According to DFT-HSE06, a lithium substitutional on zinc (LiZn) in InGaZnO4 in P2/m (Ga and Zn ordered in rows, charge 0, spin 1/2, about C1 symmetry, nucleus: Li with 4 O at 1.95 to 2.03 Å, part of the defect, 2.03 Å from the atom with the most spin) has a principal ⁷Li hyperfine value (smallest in size) of 2.14 MHz, a principal ⁷Li hyperfine value (middle in size) of -4.94 MHz and a principal ⁷Li hyperfine value (largest in size) of -5.93 MHz.